Computed values

LDA run on MgGeP2 [I-42d], Al substituting for Ge, 1 in 8 finished: substitution energy = 0.03 eV
PBE run on Co4NiSi10 [P-1], Au substituting for Co (site 2 of 2), 1 in 8 finished: substitution energy = 2.15 eV
PBEsol run on monoclinic scandium indium gallium oxide (Sc2InGaO6) [Cm, monoclinic], F_O (next to 1 Ga), 1 in 18 (remark: doubtful: it includes the strain energy of another functional's geometry) finished: substitution energy = 0.75 eV
MACE-MPA-0 (machine-learned potential) run on Mg2GeSiN4 [Pc], O substituting for N (site 2 of 4), 1 in 16 finished: substitution energy = -2.35 eV
r2SCAN run on trigonal mercury zinc sulfide (HgZnS2) [P3m1, trigonal], In_Zn, 1 in 9 finished: substitution energy = 1.15 eV
PET-OMat-S (machine-learned potential) run on monoclinic titanium platinum silicide (TiPt3Si4) [Pm, monoclinic], Ge_Si (site 2 of 4), 1 in 16 finished: substitution energy = 0.31 eV
r2SCAN run on In2Al3Sb2As3 [Cm], Si substituting for Sb (next to 1 Al and 3 In), 1 in 6 (remark: doubtful) finished: substitution energy = 0.74 eV
PBE run on tetragonal GeSiS4 [I-4, tetragonal], B_Si, 1 in 5 finished: substitution energy = 2.10 eV
LDA run on trigonal Mo2SSe3 [P3m1, trigonal], Cl_S, 1 in 4 (remark: doubtful: it includes the strain energy of another functional's geometry) finished: substitution energy = 0.94 eV
PET-OMat-S (machine-learned potential) run on orthorhombic SiGe [Pmma, orthorhombic], Al_Si, 1 in 16 finished: substitution energy = 0.34 eV
PET-OMat-S (machine-learned potential) run on triclinic aluminum indium gallium nitride (Al3InGa2N6) [P1, triclinic], Mn_Al (site 2 of 3), 1 in 9 finished: substitution energy = 3.38 eV
r2SCAN run on trigonal Pt-Cu-Al compound PtCuAl3 [P3m1, trigonal], Pd_Pt, under +2% of biaxial strain in the (0001) plane, 1 in 9 finished: substitution energy = 0.72 eV
PET-MAD-S 1.6 (machine-learned potential) run on cubic actinium hydride (AcH2) [Fm-3m, cubic], F_H, 1 in 32 finished: substitution energy = -5.00 eV
PBEsol run on tetragonal Ag-Cu-Al compound Ag2CuAl9 [P4/mmm, tetragonal], Si_Al (site 2 of 4), 1 in 36 finished: substitution energy = 0.46 eV
r2SCAN run on trigonal Al6P5N [P31m, trigonal], C_P (site 1 of 2), 1 in 15 finished: substitution energy = 2.25 eV
PBEsol run on trigonal GeSi11 [P3m1, trigonal], As_Ge, 1 in 4 finished: substitution energy = 0.30 eV